Computed values

[r2SCAN] ScHfZrTi5 (space group Amm2): density of states within about 0.4 eV of the Fermi energy = 0.995 states/eV per atom, mixing energy relative to ScHfZr6 and ScHfTi6 in the Amm2 structure = 4.507 meV atom⁻¹
[r2SCAN+D3(BJ)] LiLa2RuO6 (space group P21/c), neutral La vacancy, 40-atom cell (remark: not the ground state): total spin magnetic moment of the cell = 9 μB, largest local magnetic moment (spin contribution) = 1.506 μB
[HSE06] Ni3CuAl6 (space group P3m1), zinc-on-copper substitution (ZnCu), sublattice concentration 1/4: density of states within about 0.4 eV of the Fermi energy = 0.172 states/eV per atom
[r2SCAN] Pt6PdNi (space group P4/mmm), neutral palladium on the platinum site (PdPt) (next to 4 Pd and 8 Pt), supercell size: 32 atoms, reference: pure elements (remark: doubtful: the cells may be in different spin or electronic states, so their differences needn't come from the stated change): defect formation enthalpy ΔHf = -0.20 eV
[AM05] ScPt12Sn3 (space group P4/mmm), neutral hydrogen at an interstitial site (H_i), supercell size: 32 atoms: density of states within about 0.4 eV of the Fermi energy = 0.371 states/eV per atom
[PBEsol] ScCr2Ga4 (space group I4/mmm): lowest optical phonon frequency at Γ (imaginary shown as negative) = 103.9 cm^-1
[HSE06] KRb4AuO2Te (space group P4/mmm): bulk modulus K = 21 GPa
[optB86b-vdW] MgRuAs (space group Pnma), neutral nitrogen at an interstitial site (N_i), supercell size: 24 atoms: density of states within about 0.4 eV of the Fermi energy = 0.425 states/eV per atom